We ran DFT-LDA on NbRh₂Al (space group Fm3̄m) and found that its density of states within about 0.2 eV of the Fermi energy is 1.239 states/eV per atom and its mean Fermi velocity ⟨vF⟩ is 2.187 10⁵ m/s.
We ran DFT (PBEsol) on MgLu3O (space group Pm-3m) (+3% biaxial strain in the (111) plane) and found that its density of states within about 0.2 eV of the Fermi energy is 0.564 states/eV per atom, its energy difference ΔE with respect to the unstrained lattice is 18.83 meV per atom and its avg. in-plane stress (+ = tension) is 4.815 GPa.